compound, symmetry, method, free-carrier plasma frequency [eV], Fermi velocity v_F (rms) [×10⁵ m/s], ρ_0λ product [×10⁻¹⁶ Ω m²], minimum plasma frequency [eV], ħω_p (max) [eV], ρλ product along the best axis [×10⁻¹⁶ Ω m²]
MoNiB, P21/m, r²SCAN, 2.25, 1.83, 19.2, 2.03, 2.36, 17.3
Sc6SiAs2S3, C2/m, r²SCAN, 4.21, 6.76, 19.4, 4.11, 4.26, 18.5
Fe2Ir, Cmcm, r²SCAN, 5.29, 5.96, 12.3, 5.06, 5.43, 11.4
Au2InSc, #123, r²SCAN, 5.53, 7.77, 13.2, 5.17, 5.70, 12.6
As2BaRh3, #12, r²SCAN, 2.58, 2.99, 23.9, 1.52, 3.09, 16.9
Al3C3Sc2Ti4, #15, r²SCAN, 2.67, 3.28, 23.3, 1.59, 3.16, 16.8
Mg2RhIn3, P63/mmc, r²SCAN, 5.20, 7.53, 14.6, 4.85, 5.37, 14.0
Au3GeIn2, #36, r²SCAN, 6.20, 9.33, 12.6, 5.60, 6.68, 11.0